orthorhombic Sc$_{4}$NS$_{3}$ [Cmmm]
functional: r²SCAN
atomic volume: 16 Å³ per atom

rhombohedral Y$_{7}$BCl$_{12}$ [R$\bar{3}$]
functional: r²SCAN+rVV10
atomic volume: 25 Å³ per atom